r²SCAN predicts that O5PTa [C2/c, no. 15] has a mean distance d_avg of the 6 nearest atoms from the Ta site of 1.974 Å. GFN1-xTB (tight binding) gives Mo2Se8TaW [P-6m2, no. 187] a volume of 19.3 Å3/atom. GGA-PBEsol gives Pb4S3Se [R-3m] (-2.4% uniaxial strain along [0001]) a volume of 26.1 Å3/atom. As measured, LaO3V (phase not stated) has an ordered moment of 1.3 μB (for V, C-type antiferromagnetic phase, approximate). PBEsol+U gives LaO3V [R-3c, no. 167] an electronic DOS in a window of about ±0.2 eV centered on the Fermi energy of 0.586 states/eV per atom, a spin polarisation of the electronic states near the Fermi level of 100 % and a maximum site-projected spin moment of 1.858 μ_B. GGA-PBE gives Co2Fe3Ni [P2/m, no. 10] (+2% biaxial strain in the (100) plane) a maximum distance from Co to its first-shell neighbors of 2.971 Å and a strain perpendicular to the (100) plane of -1.605 %. GGA-PBEsol predicts that B2 AlPd [Pm-3m, no. 221] (at 10 GPa) has an electronic DOS in a window of about ±0.2 eV centered on the Fermi energy of 0.310 states/eV per atom and a Fermi-surface average of v_F of 9.872 10⁵ m/s. PBE+D3 gives chalcopyrite AgGaS2 (started as Cc) a ΔE relative to I-42d of 0.000 meV per atom. Experimentally, CrO3 (Ama2) has a formation enthalpy of -578 kJ/mol (298 K). PBE+D3(BJ) predicts that CrO3 [Ama2, no. 40] has an E_f of -1.61 eV atom⁻¹. HSEsol predicts that GeSi [P3m1, no. 156] has a calculated direct band gap of 1.460 eV. GGA-PBE gives HfTi2O6 [C222] an electron effective mass m* of 1.29 m₀. vdW-DF-cx predicts that BaLi2O7Ta2 [I4/mmm, no. 139] (-0.75% uniaxial strain along [110]) has a hole effective mass (harmonic mean over directions) of 1.374 m₀. PET-MAD-S 1.6 (machine-learned potential) gives AlB2-type NbB2 [P6/mmm] a volume of 9.3 Å3/atom.